Calculated properties

With MS-B86bl, we obtain for Ga incorporated on the Si sublattice (GaSi) in Os₂YbSi₂ (I4/mmm, No. 139) (1 in 10) an average DOS within approximately ±0.4 eV of the Fermi level of 0.475 states/eV per atom.
Calculations on a neutral W interstitial in WSn3S5Se3 (Cm) (24-atom cell) with HISS yield an average DOS within approximately ±0.4 eV of the Fermi level of 0.231 states/eV per atom.
Calculations on a neutral Pd antisite on the Al site (PdAl) in AlPd₂Sr (P6₃/mmc, No. 194) (32-atom cell) with LAK yield an average DOS within approximately ±0.4 eV of the Fermi level of 0.413 states/eV per atom.
With vdW-DF3-opt2, we obtain for Zn incorporated on the Al sublattice (ZnAl) in AlNi₂Ti (P6₃/mmc, No. 194) (1 in 8) an average DOS within approximately ±0.4 eV of the Fermi level of 0.702 states/eV per atom.
With GGA-PBEsol, we obtain for BaAl2Si2 (I4/mmm) an average DOS within approximately ±0.4 eV of the Fermi level of 0.266 states/eV per atom.
With GGA-PBEsol, we obtain for Al incorporated on the Ga sublattice (AlGa) in GaZnAg (P3m1, No. 156) (1 in 9) (remark: doubtful) an average DOS within approximately ±0.4 eV of the Fermi level of 0.339 states/eV per atom.
With r2SCAN meta-GGA, we obtain for a neutral Ir antisite on the Ga site (IrGa) (next to 6 Ga and 8 Ir) in Ga₅Ir₆Hf (Immm, No. 71) (24-atom cell) an average DOS within approximately ±0.4 eV of the Fermi level of 0.318 states/eV per atom.
Calculations on Cu₃Sr₅ (Fmmm, No. 69) with r2SCAN+SOC yield an average DOS within approximately ±0.4 eV of the Fermi level of 0.667 states/eV per atom.
Calculations on a neutral Sc antisite on the Zn site (Sc_Zn) in VZnScO₄ (Imma, No. 74) (28-atom cell) with HSE06 hybrid DFT yield an average DOS within approximately ±0.4 eV of the Fermi level of 0.059 states/eV per atom, a spin polarization near the Fermi level of 99.94 %, a net spin magnetization integrated over the cell of 9 Bohr magnetons and a largest local spin magnetic moment μ_spin of 1.933 Bohr magnetons.
With r2SCAN+SOC, we obtain for Ta substituting for Ti (15-fold site) in Ti3Pt2Si3 (Cmcm) (1 in 18) an average DOS within approximately ±0.4 eV of the Fermi level of 0.536 states/eV per atom.
Calculations on the neutral Bi self-interstitial (Biᵢ) in BiIn₂Pd₈ (P4/mmm, No. 123) (33-atom cell) with r2SCAN meta-GGA (remark: doubtful: the average over energy may be far from the value at the Fermi level itself, and can even change the other way) yield an average DOS within approximately ±0.4 eV of the Fermi level of 0.372 states/eV per atom.
Calculations on Ga₃Zr₅ (I4/mcm, No. 140) with HSE06 hybrid DFT yield an average DOS within approximately ±0.4 eV of the Fermi level of 0.804 states/eV per atom.